Calculated properties

amorphous ternary oxide containing indium and zinc in a mole ratio of 1 to 3, Zn atom (bonded to 4 O; 3.96 Å from the defect) at interstitial H (charge -1; as a hydroxyl; nearest metals In at 2.5 Å, Zn at 2.5 Å, Zn at 2.6 Å, Zn at 2.6 Å and Zn at 2.7 Å) by HSE06 on r2SCAN geometries (remark: such values missed their lab check; a learned potential made the glass; it may ionize in a larger cell; metals trap two of the electrons, and in HSE06 such forms are almost never as stable as charge +1; includes a lasting rearrangement of the glass) => ⁶⁷Zn NMR quadrupolar coupling parameter C_Q 31.5 MHz
amorphous ternary oxide containing indium and zinc in a mole ratio of 1 to 2, Zn atom (bonded to 4 O; 3.22 Å from the defect) (the higher in coupling of 2 such) at an O vacancy (charge 0; the missing O was bonded to 2 In and 2 Zn; nearest metals In at 1.7 Å, Zn at 2.1 Å, Zn at 2.4 Å, In at 2.6 Å and Zn at 3.2 Å) by r2SCAN (remark: such values missed their lab check; a learned potential made the glass; it may ionize in a larger cell) => ⁶⁷Zn NMR quadrupolar coupling parameter C_Q 27.2 MHz, EFG asymmetry parameter η 0.62
amorphous ternary oxide containing indium and zinc in a mole ratio of 1 to 5, Zn atom (neighbours O at 1.98, 2.02, 2.04 and 2.25 Å; H at 1.85 Å; nearest metal In at 3.09 Å; 1.85 Å from the defect) at an O vacancy holding one H (charge -1; as H on metal; the missing O was bonded to 2 In and 1 Zn; nearest metals In at 1.7 Å, Zn at 1.8 Å, In at 2.6 Å, Zn at 2.8 Å and In at 3.0 Å) by LAK on r2SCAN geometries (remark: such values missed their lab check; a learned potential made the glass; it may ionize in a larger cell; metals trap two of the electrons, and in HSE06 such forms are almost never as stable as charge +1) => ⁶⁷Zn NMR quadrupolar coupling parameter C_Q 9.9 MHz, EFG asymmetry parameter η 0.17
amorphous Ga-Zn oxide (Ga:Zn = 1:2), Zn atom (bonded to 5 O; 3.12 Å from the defect) at an O vacancy holding two H (charge 0; as two H on metals; the missing O was bonded to 1 Ga and 3 Zn; nearest metals Zn at 2.0 Å, Ga at 2.2 Å, Zn at 2.3 Å, Zn at 2.3 Å and Ga at 3.3 Å) by r2SCAN (remark: such values missed their lab check; a learned potential made the glass) => ⁶⁷Zn NMR quadrupolar coupling parameter C_Q 12.0 MHz, EFG asymmetry parameter η 0.56
non-crystalline In–Ga–Zn oxide with [In]:[Ga]:[Zn] = 2:1:2, Zn atom (bonded to 4 O; 2.34 Å from the defect) at interstitial H (charge -1; as a hydroxyl; nearest metals Zn at 2.3 Å, Zn at 2.4 Å, In at 2.4 Å, Zn at 2.5 Å and Ga at 3.3 Å) by r2SCAN (remark: such values missed their lab check; a learned potential made the glass; it may ionize in a larger cell; metals trap two of the electrons, and in HSE06 such forms are almost never as stable as charge +1) => ⁶⁷Zn NMR quadrupolar coupling parameter C_Q -14.6 MHz, EFG asymmetry parameter η 0.81
amorphous ternary oxide containing indium and zinc in a mole ratio of 2 to 1, Zn atom (bonded to 4 O; 2.84 Å from the defect) at an O vacancy holding two H (charge +2; as one H on metal and a hydroxyl; the missing O was bonded to 4 In; nearest metals In at 1.9 Å, In at 2.4 Å, In at 2.5 Å, In at 2.9 Å and Zn at 3.5 Å) by HSE06 on r2SCAN geometries (remark: such values missed their lab check; a learned potential made the glass) => ⁶⁷Zn NMR quadrupolar coupling parameter C_Q 23.6 MHz
amorphous In-Zn oxide (In:Zn = 1:1), Zn atom (bonded to 4 O; 2.29 Å from the defect) at an O vacancy (charge 0; the missing O was bonded to 2 In and 2 Zn; nearest metals Zn at 1.7 Å, In at 1.8 Å, In at 2.1 Å, Zn at 2.3 Å and Zn at 3.0 Å) by r2SCAN (remark: such values missed their lab check; a learned potential made the glass; the sign means little, as η is near 1) => ⁶⁷Zn NMR quadrupolar coupling parameter C_Q 20.2 MHz, EFG asymmetry parameter η 0.93
amorphous In-Ga-Zn oxide (In:Ga:Zn = 1:3:6), Zn atom (bonded to 4 O; 4.00 Å from the defect) at an O vacancy (charge 0; the missing O was bonded to 1 In, 1 Ga and 2 Zn; nearest metals In at 1.6 Å, Ga at 1.9 Å, Zn at 2.1 Å, Zn at 2.1 Å and Zn at 3.5 Å) by LAK on r2SCAN geometries (remark: such values missed their lab check; a learned potential made the glass) => ⁶⁷Zn NMR quadrupolar coupling parameter C_Q 27.2 MHz
non-crystalline In–Ga–Zn oxide with [In]:[Ga]:[Zn] = 1:1:2, Zn atom (bonded to 5 O at 1.97 to 2.18 Å), sample 7, generated by quenching, no defect introduced by r2SCAN (remark: such values missed their lab check; a learned potential made the glass) => ⁶⁷Zn NMR quadrupolar coupling parameter C_Q 18.8 MHz, EFG asymmetry parameter η 0.58
non-crystalline In–Ga–Zn oxide with [In]:[Ga]:[Zn] = 5:1:6, Zn atom (bonded to 4 O; 3.55 Å from the defect) at an O vacancy (charge 0; the missing O was bonded to 1 In and 2 Zn; nearest metals In at 1.3 Å, Zn at 1.7 Å, Zn at 2.7 Å, Zn at 2.8 Å and Zn at 3.2 Å) by r2SCAN (remark: such values missed their lab check; a learned potential made the glass; includes a lasting rearrangement of the glass) => ⁶⁷Zn NMR quadrupolar coupling parameter C_Q 25.1 MHz, EFG asymmetry parameter η 0.52
amorphous Ga-Zn oxide (Ga:Zn = 2:1), Zn atom (bonded to 4 O; 3.89 Å from the defect) at an O vacancy (charge 0; the missing O was bonded to 2 Ga and 1 Zn; nearest metals Ga at 1.5 Å, Ga at 1.6 Å, Zn at 1.6 Å, Zn at 3.7 Å and Ga at 3.8 Å) by HSE06 on r2SCAN geometries (remark: such values missed their lab check; a learned potential made the glass) => ⁶⁷Zn NMR quadrupolar coupling parameter C_Q 37.1 MHz
non-crystalline In–Ga–Zn oxide with [In]:[Ga]:[Zn] = 1:4:1, Zn atom (bonded to 4 O; 3.70 Å from the defect) at an O vacancy holding two H (charge 0; as two H on metals; the missing O was bonded to 1 In, 1 Ga and 1 Zn; nearest metals Zn at 2.1 Å, Ga at 2.2 Å, In at 2.6 Å, Ga at 2.8 Å and Zn at 3.1 Å) by HSE06 on r2SCAN geometries (remark: such values missed their lab check; a learned potential made the glass) => ⁶⁷Zn NMR quadrupolar coupling parameter C_Q 25.0 MHz
non-crystalline In–Ga–Zn oxide with [In]:[Ga]:[Zn] = 1:2:1, Zn atom (bonded to 4 O; to 5 O without the defect; 2.51 Å from the defect) at an O vacancy with one H 3.9 Å away (charge -1; as H on metal; the missing O was bonded to 1 In, 2 Ga and 1 Zn; the metals nearest to the vacant site are Ga at 1.8 Å, In at 2.0 Å, In at 2.2 Å, Zn at 2.5 Å and In at 3.2 Å) by r2SCAN (remark: such values missed their lab check; a learned potential made the glass; the structure isn't a minimum in HSE06; metals trap two of the electrons, and in HSE06 such forms are almost never as stable as charge +1) => ⁶⁷Zn NMR quadrupolar coupling parameter C_Q 20.8 MHz, EFG asymmetry parameter η 0.46
amorphous In-Ga-Zn oxide (In:Ga:Zn = 2:1:1), Zn atom (bonded to 4 O; 3.52 Å from the defect) at an O vacancy (charge 0; the missing O was bonded to 1 In and 2 Ga; nearest metals In at 1.6 Å, Ga at 1.7 Å, Ga at 2.2 Å, Zn at 3.4 Å and Zn at 3.5 Å) by LAK on r2SCAN geometries (remark: such values missed their lab check; a learned potential made the glass) => ⁶⁷Zn NMR quadrupolar coupling parameter C_Q 24.9 MHz
non-crystalline In–Ga–Zn oxide with [In]:[Ga]:[Zn] = 1:1:4, Zn atom (neighbours O at 1.84, 1.91 and 1.92 Å; nearest metal Zn at 2.98 Å; 2.73 Å from the defect) at interstitial H (charge +1; as a hydroxyl; nearest metals Zn at 2.4 Å, In at 2.5 Å, Zn at 2.5 Å, In at 2.6 Å and Zn at 2.7 Å) by LAK on r2SCAN geometries (remark: such values missed their lab check; a learned potential made the glass; includes a lasting rearrangement of the glass) => ⁶⁷Zn NMR quadrupolar coupling parameter C_Q 50.6 MHz, EFG asymmetry parameter η 0.61
non-crystalline In–Ga–Zn oxide with [In]:[Ga]:[Zn] = 5:1:3, Zn atom (bonded to 4 O; 2.50 Å from the defect) at an O vacancy with one H 2.5 Å away (charge -1; as H on metal; the missing O was bonded to 3 In and 1 Zn; the metals nearest to the vacant site are In at 1.6 Å, In at 1.8 Å, Zn at 2.7 Å, In at 2.7 Å and In at 3.3 Å) by LAK on r2SCAN geometries (remark: such values missed their lab check; a learned potential made the glass; metals trap two of the electrons, and in HSE06 such forms are almost never as stable as charge +1) => ⁶⁷Zn NMR quadrupolar coupling parameter C_Q -36.4 MHz
amorphous ternary oxide containing gallium and zinc in a mole ratio of 5 to 1, Zn atom (bonded to 5 O; to 4 O without the defect; 3.38 Å from the defect) at an O vacancy (charge +2; the missing O was bonded to 2 Ga and 1 Zn; nearest metals Zn at 2.2 Å, Ga at 2.4 Å, Ga at 2.9 Å, Zn at 3.3 Å and Ga at 3.3 Å) by LAK on r2SCAN geometries (remark: such values missed their lab check; a learned potential made the glass; includes a lasting rearrangement of the glass) => ⁶⁷Zn NMR quadrupolar coupling parameter C_Q 16.9 MHz
non-crystalline In–Ga–Zn oxide with [In]:[Ga]:[Zn] = 2:1:3, Zn atom (bonded to 4 O; 2.83 Å from the defect) at an O vacancy (charge +2; the missing O was bonded to 3 In and 1 Zn; nearest metals In at 2.2 Å, Zn at 2.4 Å, In at 2.4 Å, In at 2.5 Å and Zn at 2.8 Å) by HSE06 on r2SCAN geometries (remark: such values missed their lab check; a learned potential made the glass) => ⁶⁷Zn NMR quadrupolar coupling parameter C_Q 22.2 MHz
amorphous Ga-Zn oxide (Ga:Zn = 1:5), Zn atom (bonded to 3 O at 1.88 to 1.90 Å), defect-free, quenched sample 4 by r2SCAN (remark: such values missed their lab check; a learned potential made the glass) => ⁶⁷Zn NMR quadrupolar coupling parameter C_Q 56.8 MHz, EFG asymmetry parameter η 0.14
InGaZnO₄ with an amorphous structure, Zn atom (bonded to 4 O; 3.90 Å from the defect) at an O vacancy (charge +2; the missing O was bonded to 1 In and 2 Zn; nearest metals Zn at 2.0 Å, In at 2.2 Å, Zn at 2.4 Å, Ga at 2.7 Å and Ga at 2.7 Å) by LAK on r2SCAN geometries (remark: such values missed their lab check; a learned potential made the glass; the sign means little, as η is near 1) => ⁶⁷Zn NMR quadrupolar coupling parameter C_Q 22.3 MHz
amorphous ternary oxide containing gallium and zinc in a mole ratio of 1 to 1, Zn atom (bonded to 4 O; 2.44 Å from the defect) at interstitial H (charge +1; as a hydroxyl; nearest metals Zn at 2.3 Å, Zn at 2.4 Å, Zn at 2.4 Å, Zn at 2.6 Å and Ga at 3.6 Å) by r2SCAN (remark: such values missed their lab check; a learned potential made the glass) => ⁶⁷Zn NMR quadrupolar coupling parameter C_Q 31.1 MHz, EFG asymmetry parameter η 0.20
amorphous In-Ga-Zn oxide (In:Ga:Zn = 4:2:3), Zn atom (bonded to 4 O; 2.55 Å from the defect) at an O vacancy with one H 3.4 Å away (charge -1; as H on metal; the missing O was bonded to 1 In, 1 Ga and 2 Zn; the metals nearest to the vacant site are In at 1.4 Å, In at 2.1 Å, In at 2.1 Å, Zn at 3.0 Å and Ga at 3.4 Å) by LAK on r2SCAN geometries (remark: such values missed their lab check; a learned potential made the glass; metals trap two of the electrons, and in HSE06 such forms are almost never as stable as charge +1) => ⁶⁷Zn NMR quadrupolar coupling parameter C_Q 46.8 MHz
non-crystalline In–Ga–Zn oxide with [In]:[Ga]:[Zn] = 1:3:2, Zn atom (bonded to 3 O at 1.83 to 1.99 Å), sample 8, generated by quenching, no defect introduced by r2SCAN (remark: such values missed their lab check; a learned potential made the glass) => ⁶⁷Zn NMR quadrupolar coupling parameter C_Q 47.6 MHz, EFG asymmetry parameter η 0.72
amorphous In-Ga-Zn oxide (In:Ga:Zn = 3:1:1), Zn atom (bonded to 4 O; 3.15 Å from the defect) at an O vacancy (charge +2; the missing O was bonded to 2 In, 1 Ga and 1 Zn; nearest metals Zn at 2.3 Å, In at 2.5 Å, In at 2.7 Å, Ga at 2.9 Å and In at 3.1 Å) by LAK on r2SCAN geometries (remark: such values missed their lab check; a learned potential made the glass) => ⁶⁷Zn NMR quadrupolar coupling parameter C_Q 16.7 MHz